Calculations on SnGeO3 (space group No. 148) with DFT (PBEsol) yield a bulk elastic modulus of 39 GPa.
Calculations on the (102) surface of LaMnTi2O6 (space group P42/nmc) with DFT (r2SCAN) yield a γ_surf of 1.33 J/m².
With DFT (r2SCAN), we obtain for YHg2 (space group P6/mmm) a total magnetic moment per atom of 0.08 Bohr magnetons per atom.
Calculations on BaNi3As2 (space group No. 12) with DFT (r2SCAN) yield a calculated band gap Eg of 0.00 eV.
With DFT (r2SCAN), we obtain for Ca8Au3Si12 (space group No. 38) a total magnetic moment per atom of 0.00 Bohr magnetons per atom.
Calculations on half-Heusler NbIrGe (space group No. 216) with hybrid DFT (HSE06) yield a ΔEf of -0.82 eV atom⁻¹.
With DFT (r2SCAN), we obtain for BaHfGe2O7 (space group No. 14) a ΔEf of -2.67 eV atom⁻¹.
With hybrid DFT (HSE06), we obtain for Gd2Ti2O5Se2 (space group No. 139) a calculated band gap Eg of 1.27 eV.